First-principles data

At the r2SCAN level, O6RhSmSr3 (space group #167) shows a compression modulus of 116 GPa. At the r2SCAN level, Sc2RhPtGa4 (space group Amm2) shows a theoretical electronic band gap Eg with SOC included of 0.00 eV.